crystal	case	method	remark	result
H-Ge(111) surface with each top Ge atom singly terminated	etch step (*Ge)SiH3 + HF(g) → *GeH + SiH3F(g) (HF breaking the last Si-Ge back bond), simulation cell of 1.25 nm²	r2SCAN+rVV10	-	zero-point contribution to the activation barrier measured from the adsorbed reactant -0.10 eV; ZPE(TS) − ZPE(separated reactants) -0.05 eV; ΔE_ZPE of adsorption into the pre-reaction state 0.05 eV; ZPE correction to the reaction energy (separated reactants → separated products) 0.02 eV
α-cristobalite SiO2(101) with 4.9 single silanols per nm²	reaction O-AlMe(OiPr)* + NH2 → O-Al(OiPr)(CH2)* + NH3 (hydrogen abstraction by a radical; following O-H* + AlMe2(OiPr) → O-AlMe(OiPr)* + CH4; the grafted Al is bonded to one O and one OH of the surface), 1.63 nm² cell	r2SCAN+rVV10	-	zero-point vibrational energy (ZPVE) correction to the barrier from the adsorbed state -0.16 eV; change in zero-point energy upon adsorption, before any reaction 0.13 eV
β-Si3N4(0001) surface with 6.0 OH groups and 6.0 NH groups per nm²	etch step (*N)2(*NH)SiF + HF(g) + HF(g) → (*N)(*NH)SiF2 + *NH + HF(g) (HF breaking the Si-N back bond (to *N), with a second HF as the proton's relay), simulation cell of 1.50 nm²	r2SCAN+rVV10	the surface is metastable, as it has a lower form	zero-point contribution to the activation barrier measured from the adsorbed reactant -0.01 eV; ZPE contribution to E_coads of both molecules before reaction 0.14 eV